First-principles data

Within DD-RSH-CAM, an interstitial fluorine atom (F_i) in cubic BN (F-43m) is found to have a r_min(F–N), charge state q = +1 of 1.34 angstrom, a r_min(F–B), charge state q = 0 of 1.28 angstrom and a r_min(F–B), charge state q = -1 of 1.58 angstrom.